K2Sc2As2O [I4/mmm], neutral As vacancy, 35-atom cell, from the pure elements; hybrid DFT (HSE06) (remark: doubtful: it includes the strain energy of another functional's geometry); E_form: 3.35 eV
Ga₃Cu₄AuY₂ [#115], neutral Ga vacancy (5-fold site), pure-element reservoirs, 30-atom supercell; hybrid DFT (HSE06) (remark: doubtful: it includes the strain energy of another functional's geometry); E_form: 1.07 eV
FeRuCrGe [#160], neutral antisite Ru on the Cr sublattice, pure-element reservoirs, 32-atom supercell; DFT (r2SCAN) (remark: doubtful); E_form: 1.06 eV
T2-Ta₅B₂Si, neutral B self-interstitial, pure-element reservoirs, 32-atom supercell; DFT (PBEsol); E_form: 1.96 eV